First-principles data

Ba2TlInBr5Cl (P1)
functional: HSE06
calculated smallest valence-to-conduction band gap at the same k-point: 4.373 eV

K2FBr (R-3m, rhombohedral)
functional: SG4
calculated smallest valence-to-conduction band gap at the same k-point: 4.185 eV

Rb3LaF6 (C2/m)
functional: HSE06+BSE
remark: doubtful
exciton binding energy (lowest direct state): 2.505 eV
lowest bright exciton energy: 6.499 eV
n(589 nm) with excitonic effects: 1.474

Y2Se3 (C2/c, monoclinic)
functional: GW (G₀W₀@r2SCAN)
calculated smallest valence-to-conduction band gap at the same k-point: 2.548 eV

ScGe2NbO8 (I-4m2, tetragonal)
functional: PET-OMat-S (machine-learned potential)
remark: without LO-TO splitting
highest phonon wavenumber at q = 0 (without LO–TO splitting): 865 cm⁻¹

LaPtNiZn (R3m, rhombohedral)
functional: r2SCAN+SOC
calculated E_gap: 0.0 eV

KAg2Cl3 (Immm, orthorhombic)
functional: PBEsol
hole effective mass (harmonic mean over directions): 0.995 m₀
Voigt–Reuss–Hill shear modulus: 6.95 GPa
Hill Young's modulus EH: 19.21 GPa
Poisson's ratio (Hill): 0.381
longitudinal sound velocity vl (polycrystalline): 2.991 km/s

SiTe2 (Ibam, orthorhombic), under biaxial strain of -1.5% in the (001) plane
functional: rVV10
lowest q = 0 optical phonon frequency ν_opt (minus sign if imaginary): 51.11 cm⁻¹

Li3Ta2NbO9 (Cmmm, orthorhombic)
functional: HSE06
V/N: 12 Å^3/atom

NbCo3Al2 (P4/mmm), at 5 GPa
functional: HSE06
V/N: 12 Å^3/atom

Ga7P3Bi2Sb2 (R3m, rhombohedral)
functional: PET-OMat-S (machine-learned potential)
Voigt–Reuss–Hill shear modulus: 26.73 GPa
Hill Young's modulus EH: 67.86 GPa
elastic constant C11: 86.25 GPa
elastic constant C12: 30.92 GPa
elastic constant C13: 27.22 GPa
elastic constant C33: 98.65 GPa

BeO (I4/m, tetragonal), under biaxial strain of +4.5% in the (001) plane
functional: r2SCAN
E_strain: 35.83 meV atom⁻¹
average in-plane normal stress (+ tensile, − compressive): 15.12 GPa

La2PtCuC (P4/mmm, tetragonal)
functional: N12
formation energy from the elements: -0.3 eV per atom

SrNiGe2 (R-3m, rhombohedral)
functional: r2SCAN
electrical resistivity at 300 K: 18 μΩ-cm

CuCdAlS3 (Cm), -2% biaxial strain in the (001) plane
functional: revTPSS
calculated E_gap: 0.8 eV

GeSiC2 (P-6m2, hexagonal), under 1.5 GPa
functional: TM
calculated E_gap: 1.4 eV

GaAlN2 (P3m1, trigonal)
functional: MS2
V/N: 11 Å^3/atom

Cs3KS2 (P-4m2)
functional: r2SCAN
total (electronic + ionic) dielectric constant: 7

Nb10CoRh (C2/m, monoclinic), (100) plane strained biaxially by +3%, remaining dimensions unchanged
functional: PBEsol
DOS near EF (about ±0.4 eV): 1.020 states/eV per atom
E_strain: 38.43 meV atom⁻¹
average in-plane normal stress (+ tensile, − compressive): 11.58 GPa

In2Ga2Sb3As (P3m1, trigonal)
functional: HSE03
calculated E_gap: 0.0 eV

Pb4CGe3 (P-4m2, tetragonal)
functional: LAK
DOS near EF (about ±0.2 eV): 0.225 states/eV per atom

LaSi4Ge (Cm, monoclinic)
functional: PBEsol
DOS near EF (about ±0.4 eV): 0.457 states/eV per atom
Voigt–Reuss–Hill shear modulus: 46.33 GPa
Hill Young's modulus EH: 118.0 GPa
frequency of the highest optical mode at Γ in the computed cell: 386.6 cm⁻¹
energy relative to the composition-weighted average of LaGe5 and LaSi5 in their Immm forms: 17.04 meV atom⁻¹
Poisson's ratio (Hill): 0.274

Lu3AsS2 (P-3m1, trigonal)
functional: PBEsol
electrical resistivity at 300 K: 23 μΩ-cm

Ta3Si (Pm-3m, cubic)
functional: LDA
DOS near EF (about ±0.2 eV): 0.963 states/eV per atom
⟨vF⟩: 3.161 10⁵ m/s

LaY4Au (P4/mmm)
functional: SevenNet-0 (machine-learned potential)
V/N: 31 Å^3/atom

Co2CuAl (Fm-3m, cubic)
functional: HSEsol
remark: doubtful
Voigt–Reuss–Hill shear modulus: 69.18 GPa
Hill Young's modulus EH: 174.8 GPa
elastic constant C11: 172.7 GPa
elastic constant C12: 98.47 GPa
elastic constant C44: 104.9 GPa
Poisson's ratio (Hill): 0.264

TaIr5 (Cmmm), -0.75% biaxial strain in the (001) plane
functional: HSE06
remark: without LO-TO splitting
highest phonon wavenumber at q = 0 (without LO–TO splitting): 224 cm⁻¹

NiAu5 (Cmmm, orthorhombic)
functional: SevenNet-l3i5 (machine-learned potential)
bulk modulus K: 112 GPa

Li3PSe4 (Pmn21, orthorhombic)
functional: PET-MAD-S 1.6 (machine-learned potential)
remark: without LO-TO splitting
highest phonon wavenumber at q = 0 (without LO–TO splitting): 445 cm⁻¹

YMnPb (P63/mmc, hexagonal)
functional: HISS
net spin moment: 1.6 μ_B/atom

LaAuS2 (Pnnm, orthorhombic)
functional: PBEsol
elastic-constant Debye temperature TD: 190.5 K

Zn2Hg2SSeTe2 (Fmm2)
functional: PET-OMAD-S (machine-learned potential)
bulk modulus K: 51 GPa